r2SCAN meta-GGA run on Fe₂GaB₂ [I4₁/amd, No. 141] finished: noncollinear stabilization energy relative to the most stable collinear configuration = 0.0 meV per magnetic atom, frozen-geometry noncollinear (NCL) energy gain = 0.0 meV per magnetic atom, energy gain of noncoplanar order over the lowest coplanar or collinear state = 0.0 meV per magnetic atom, stabilization energy of the most stable spin configuration found, collinear or not, relative to the trial's own configuration = 0.0 meV per magnetic atom, net magnetisation per magnetic atom with non-collinear spins allowed = 1.50 μB, net magnetization μ₀M with unconstrained spin directions = 0.77 T
r2SCAN meta-GGA run on Ba₃LaRu₂Ta₂O₁₂ [Pn3̄m, No. 224] finished: noncollinear stabilization energy relative to the most stable collinear configuration = 0.0 meV per magnetic atom, frozen-geometry noncollinear (NCL) energy gain = 0.0 meV per magnetic atom, energy gain of noncoplanar order over the lowest coplanar or collinear state = 0.0 meV per magnetic atom, stabilization energy of the most stable spin configuration found, collinear or not, relative to the trial's own configuration = 0.0 meV per magnetic atom, net magnetisation per magnetic atom with non-collinear spins allowed = 0.50 μB, net magnetization μ₀M with unconstrained spin directions = 0.04 T